Simulation summary

## Zr3Pd2CuAl3 (P-62m)
r2SCAN meta-GGA results
formation energy from the elements: -0.67 eV/atom

## KAlSn<sub>5</sub> (#36)
DFT (PBE) results
volume: 32.7 Å³/atom

## KRh<sub>2</sub>GeP (#62)
PBEsol, at 300 K with vibrations results
atomic volume at 300 K with phonon contributions (PBEsol): 20.74 Å³/atom

## LiBeF<sub>3</sub> (#61)
r²SCAN0 results
formation energy from the elements: -3.48 eV/atom
measured: LiBeF3 (phase not stated): formation enthalpy -1632.6 kJ/mol

## Sr<sub>2</sub>WO<sub>4</sub>F<sub>2</sub> (#2), gap: HSE06, wavelength: 589, thickness: 500
r²SCAN with independent particles and HSE06's gap, where absorption reaches 1 per μm results
E(α = 1 μm⁻¹): 6.55 eV

## NaBr2 (C2/m)
r2SCAN meta-GGA results
computed minimum direct band gap: 2.14 eV

## Li<sub>2</sub>TeBr<sub>6</sub> (#162)
r²SCAN+rVV10 results
formation energy from the elements: -1.00 eV/atom

## Co<sub>2</sub>Ni<sub>2</sub>Be (#139)
r2SCAN meta-GGA results
magnetic moment: 0.00 μB/atom